Compound & System & Theory & Remark & Energy change on moving the defect from bulk RuAl to the boundary (negative if energetically favourable) [eV] \\
\hline
diffusion of the interstitial C along the coincidence interface of RuAl(110) with Ta-terminated WC-type TaN(0001) & matched at 6:10 surface cells, rotated by 24.7°, TaN strained by 1.6% and -0.5% & PBEsol & the same calculation in r2SCAN missed its lab check; an idealized interface & -1.29 \\